## L12 Pt3Sn (Pm-3m), rich: Pt
r²SCAN results
surface energy of the easiest face's lowest-energy termination at the highest allowed platinum chemical potential: 1.38 J/m²
Φ for the most stable face and termination at the Pt-rich extreme: 5.21 eV